DFT results

gaseous Si(CH2tBu)(OMe)3 (name: trimethoxy(neopentyl)silane) was studied in ωB97X-D3(BJ), where its r(Si-C) (center to ligand) equals 1.859 Å, its center-to-ligand d_min(Si–O) equals 1.636 Å, its longest center-to-ligand Si–O distance equals 1.648 Å, its smallest ∠(C–Si–O) equals 108 °, its largest C–Si–O bond angle equals 116 ° and its smallest O–Si–O bond angle equals 105 °. gaseous SiMe2(OH)2 (name: dihydroxydimethylsilane) was studied in ωB97X-D3(BJ), where its r(Si-C) (center to ligand) equals 1.857 Å, its r(Si-O) (center to ligand) equals 1.656 Å, its C–Si–C valence angle equals 113 °, its smallest ∠(C–Si–O) equals 105 °, its largest C–Si–O bond angle equals 112 ° and its O–Si–O valence angle equals 111 °. the transition state of the gas-phase ligand exchange Ni(CH2CHCH2)Cp + SiH2Cl2 → NiHCp + SiHCl2CH2CHCH2 (triplet pathway) was studied in ωB97X-D3(BJ), where its incipient Si–C bond distance equals 2.08 Å and its Mayer bond order of the incipient Si···C bond equals 0.70. Within B3LYP-D4/C-PCM, the intermediate in the aqueous oxidation of the Si-C bond of Si(OH)3-CH2SiH3 (a cluster model of SiC or SiCO) by H2SO5 (3 further explicit waters, etchant at 1 mol/L, its parts already together, multistep oxidation; at this point: adduct) is found to have an interatomic distance r(Si-C) for the bond to the departing group of 1.866 Å. Within ωB97X-D3(BJ), the transition state of the gas-phase protolysis Si(CH3)3(N(CH3)2) + CH3OH → Si(CH3)2(N(CH3)2)(OCH3) + CH4 (singlet reaction channel) is found to have a d(Si–C) of the breaking bond of 2.30 Å, a Si–C Mayer BO (bond being broken) of 0.62, a d(H–O) of the breaking bond of 1.11 Å, a H–O Mayer BO (bond being broken) of 0.55, an incipient Si–O bond distance of 1.97 Å and a Mayer bond order of the incipient Si···O bond of 0.54. the first transition state in the aqueous cleavage of the Si-C bond of SiF3-CH3 (a cluster model of a low-k organosilicate) by two HF (3 further explicit waters, etchant at 1 mol/L, its parts already together, associative path; at this point: Si-F forms and H transfer) was studied in B3LYP-D4/C-PCM, where its interatomic distance r(Si-C) for the bond to the departing group equals 1.834 Å, its magnitude of the imaginary vibrational frequency equals 137 cm^-1, its Si···F distance for the bond being formed equals 2.303 Å and its angle θ between the incipient bond and the bond to the leaving group (LG) equals 83 °. gaseous Si(CH2Ph)Cl3 was studied in PBE0-D3(BJ), where its interatomic distance between the central silicon atom and the carbon atom of the ligand equals 1.859 Å, its interatomic distance between the central silicon atom and the chlorine atom of the ligand equals 2.041 Å, its IAO atomic charge at the Si centre equals 1.15 e and its Bader partial charge on the Si centre equals 2.90 e. Within ωB97X-D3(BJ), the TS for the homogeneous vapor-phase exchange of ligands that converts SiCl(CH3)3 and SiH2Cl2 into SiCl2(CH3)2 and SiH2ClCH3 (singlet reaction channel) is found to have an incipient Si–C bond distance of 2.01 Å and a Mayer bond order of the incipient Si···C bond of 0.72. the intermediate in the aqueous cleavage of the Si-C bond of Si(OH)3-CH2SiH3 (a cluster model of SiC or SiCO) by OH⁻ with N(CH3)4⁺ (3 further explicit waters, etchant at 1 mol/L, its parts already together, associative path; at this point: adduct) was studied in B3LYP-D4/C-PCM, where its interatomic distance r(Si-C) for the bond to the departing group equals 1.895 Å. the second transition state in the aqueous cleavage of the Si-C bond of SiF3-CH(SiH3)2 (a cluster model of SiC or SiCO) by acid hydrolysis with H3O⁺ (3 further explicit waters, etchant at 1 mol/L, associative path; at this point: Si-O forms, Si-C breaks and H transfer) was studied in B3LYP-D4/C-PCM, where its interatomic distance r(Si-C) for the bond to the departing group equals 2.003 Å and its magnitude of the imaginary vibrational frequency equals 190 cm^-1. the first transition state in the aqueous cleavage of the Si-C bond of Si(CH2SiH3)2F-CH2SiH3 (a cluster model of SiC or SiCO) by water (3 further explicit waters, in pure water, associative path; at this point: Si-O forms) was studied in B3LYP-D4/C-PCM, where its interatomic distance r(Si-C) for the bond to the departing group equals 1.923 Å, its magnitude of the imaginary vibrational frequency equals 88 cm^-1, its Si···O distance for the bond being formed equals 2.010 Å and its angle θ between the incipient bond and the bond to the leaving group (LG) equals 84 °. the second transition state in the aqueous cleavage of the Si-C bond of Si(OSiH3)(OH)2-CH3 (a cluster model of a low-k organosilicate) by HF2⁻ (3 further explicit waters, etchant at 1 mol/L, associative path; at this point: Si-C breaks and H transfer) was studied in B3LYP-D4/C-PCM, where its interatomic distance r(Si-C) for the bond to the departing group equals 2.071 Å and its magnitude of the imaginary vibrational frequency equals 1033 cm^-1. Within ωB97X-D3(BJ), the reactant complex of the gas-phase reaction Al(CH3CH(CH3)O)(CH3)2 + SiH(NH2)3 → AlH(CH3CH(CH3)O)(CH3) + Si(CH3)(NH2)3 (singlet; second reactant: a molecular model of a hydride on nitride; surface modeled: silicon nitride) is found to have a Si-C internuclear distance for the bond formed in going from reactants to products of 4.12 Å and a Si-C MBO (bond formed on reaction) of 0.00. Within ωB97X-D3(BJ), the reactant complex of the gas-phase reaction Mo(MeCp)(CO)2(NO) + Si(NH2)4 → Mo(NH2)(CO)2(NO) + Si(NH2)3(cyclo[C(CH3)CHCHCHCH]) (singlet; second reactant: a molecular model of an amino group; surface modeled: silicon nitride) is found to have a Si-C internuclear distance for the bond formed in going from reactants to products of 4.58 Å and a Si-C MBO (bond formed on reaction) of 0.00. the TS for the homogeneous vapor-phase exchange of ligands that converts Pt(CH3)2(CO)2 and SiH2Cl2 into Pt(CH3)Cl(CO)2 and SiH2ClCH3 (singlet reaction channel) was studied in ωB97X-D3(BJ), where its incipient Si–C bond distance equals 1.96 Å and its Mayer bond order of the incipient Si···C bond equals 0.88. the first transition state in the aqueous cleavage of the Si-C bond of Si(CH3)3-CH3 (a cluster model of a low-k organosilicate) by HF (3 further explicit waters, etchant at 1 mol/L, direct path with no adduct; at this point: H transfer) was studied in B3LYP-D4/C-PCM, where its interatomic distance r(Si-C) for the bond to the departing group equals 2.066 Å and its magnitude of the imaginary vibrational frequency equals 489 cm^-1. Within B3LYP-D4/C-PCM, the second intermediate in the aqueous cleavage of the Si-C bond of Si(CH2SiH3)2(OH)-CH2SiH3 (a cluster model of SiC or SiCO) by acid hydrolysis with H3O⁺ (3 further explicit waters, etchant at 1 mol/L, dissociative path; at this point: with the bond broken and nothing in its place) is found to have an interatomic distance r(Si-C) for the bond to the departing group of 3.926 Å. the transition state in the aqueous cleavage of the Si-C bond of Si(OSiH3)3-CH3 (a cluster model of a low-k organosilicate) by F⁻ with NH4⁺ (3 further explicit waters, etchant at 1 mol/L, its parts already together, direct path with no adduct; at this point: Si-F forms, Si-C breaks and H transfer) was studied in B3LYP-D4/C-PCM, where its interatomic distance r(Si-C) for the bond to the departing group equals 2.284 Å, its magnitude of the imaginary vibrational frequency equals 1419 cm^-1, its Si···F distance for the bond being formed equals 1.757 Å and its angle θ between the incipient bond and the bond to the leaving group (LG) equals 177 °. Within PBE0-D3(BJ), gaseous SiPh(NMe2)3 is found to have an interatomic distance between the central silicon atom and the carbon atom of the ligand of 1.875 Å, an interatomic distance between the central silicon atom and the nitrogen atom of the ligand of 1.718 Å, an IAO atomic charge at the Si centre of 1.40 e and a Bader partial charge on the Si centre of 3.09 e. Within ωB97X-D3(BJ), gaseous SiMe2⁺ (doublet, cation of: dimethylsilicon) is found to have a r(Si-C) (center to ligand) of 1.835 Å and a C–Si–C valence angle of 120 °. Within PBE0-D3(BJ), gaseous SiMe3(NEt2) is found to have an interatomic distance between the central silicon atom and the carbon atom of the ligand of 1.878 Å, an interatomic distance between the central silicon atom and the nitrogen atom of the ligand of 1.729 Å, an IAO atomic charge at the Si centre of 1.28 e and a Bader partial charge on the Si centre of 2.94 e. Within B3LYP-D4/C-PCM, the second transition state in the aqueous cleavage of the Si-C bond of SiF3-CH2SiH3 (a cluster model of SiC or SiCO) by OH⁻ (3 further explicit waters, etchant at 1 mol/L, associative path; at this point: Si-O forms, Si-C breaks and H transfer) is found to have an interatomic distance r(Si-C) for the bond to the departing group of 2.264 Å, a magnitude of the imaginary vibrational frequency of 1415 cm^-1, a Si···O distance for the bond being formed of 1.863 Å and an angle θ between the incipient bond and the bond to the leaving group (LG) of 77 °. Within ωB97X-D3(BJ), the transition state of the gas-phase ligand exchange Ru(CH3)Cp(CO)2 + SiH2Cl2 → RuCpCl(CO)2 + SiH2ClCH3 (singlet reaction channel) is found to have an incipient Si–C bond distance of 1.88 Å and a Mayer bond order of the incipient Si···C bond of 1.04. the intermediate in the aqueous cleavage of the Si-C bond of SiF3-CH3 (a cluster model of a low-k organosilicate) by OH⁻ (2 further explicit waters, etchant at 1 mol/L, associative path; at this point: adduct) was studied in B3LYP-D4/C-PCM, where its interatomic distance r(Si-C) for the bond to the departing group equals 1.867 Å, its new-bond length d(Si–O) equals 1.690 Å and its ∠(new ligand–central atom–leaving group) equals 123 °.